Simulation summary

LaAu4Ga3 in P4/mmm, neutral Ga-on-Au antisite, 32-atom cell
functional: r²SCAN
mean outward relaxation of the nearest neighbours around the defect: 0.019 Å
maximum host-atom displacement: 0.093 Å

calcium rhodium silver oxide Ca2Rh3AgO8 in R3m, neutral vacant Ca site (6-fold site), simulation box of 56 atoms
functional: r²SCAN
mean outward relaxation of the nearest neighbours around the defect: 0.059 Å
maximum host-atom displacement: 0.134 Å

iridium bismuth oxide IrBiO4 in P-1, neutral vacant Ir site, simulation box of 36 atoms
functional: r²SCAN
mean outward relaxation of the nearest neighbours around the defect: 0.144 Å
maximum host-atom displacement: 0.327 Å

ordered AlP0.125As0.625Sb0.25 in Cm, neutral vacant Al site (site 1 of 8), simulation box of 32 atoms
functional: GGA-PBEsol
mean outward relaxation of the nearest neighbours around the defect: -0.327 Å
maximum host-atom displacement: 0.923 Å

intermetallic VCo4Al5 in P4/mmm, neutral Al-on-Co antisite defect (site 1 of 2), simulation box of 40 atoms
functional: r²SCAN
mean outward relaxation of the nearest neighbours around the defect: 0.100 Å
maximum host-atom displacement: 0.105 Å

Zn2SiGeP4 in I-4, neutral Zn vacancy (site 2 of 2), 40-atom cell
functional: r²SCAN
mean outward relaxation of the nearest neighbours around the defect: -0.137 Å
maximum host-atom displacement: 0.153 Å

Ge1 Na1 P1 in P6_3mc, neutral Ge-on-P antisite defect, simulation box of 24 atoms
functional: r²SCAN
mean outward relaxation of the nearest neighbours around the defect: -0.001 Å
maximum host-atom displacement: 0.084 Å

YMnPt6 in P4/mmm, neutral Pt vacancy (next to 2 Mn, 8 Pt and 2 Y), 32-atom cell
functional: GGA-PBEsol
mean outward relaxation of the nearest neighbours around the defect: -0.036 Å
maximum host-atom displacement: 0.135 Å